BaBr2·2H2O (C2/c): calculated and measured properties

Static dielectric constant: calculated: r²SCAN 8.56 | measured: 10.95 (291 K, at 63 MHz, powder value converted to compact solid, high-frequency powder measurement)
Formation energy: calculated: MACE-MPA-0+D3(BJ) (machine-learned potential) -1.698 eV/atom; r²SCAN -1.567 eV/atom; HSE06 -1.547 eV/atom; PBEsol -1.55 eV/atom; r²SCAN+D3(BJ)-ATM -1.649 eV/atom | measured: -1365 kJ/mol for BaBr2(H2O)2, or -1.572 eV/atom (formation enthalpy, monoclinic, 298 K); -1365.2 kJ/mol for BaBr2(H2O)2, or -1.5721 eV/atom (formation enthalpy, 298 K)
Density: calculated: r²SCAN 3.83 g/cm³; HSE06 3.767 g/cm³ | measured: 3.7 g/cm³ (298 K)